Simulation summary

uncovered (110) face of tungsten, surface W atom (bonded to 10 W, and to Br of the adsorbate; level with the adsorbate-free surface's top heavy atom; one of 4 alike) beside reacted HfBr4 (split into Br2Hf (on W) and 2 × Br (on W)), coverage = 0.88/nm2 by r²SCAN ΔSCF on r²SCAN+rVV10 geometries (remark: its lab check passed, but had no case like this; other products may be lower) → core-level W 4f7/2 binding energy (from the Fermi level, calibrated to one measured line) 31.19 eV, core-level W 4f7/2 binding-energy shift (relative to the substrate's own line) -0.20 eV, initial-state part of the W 4f7/2 shift (relative to the substrate's own line) -0.04 eV, final-state (screening) part of the W 4f7/2 shift (relative to the substrate's own line) -0.16 eV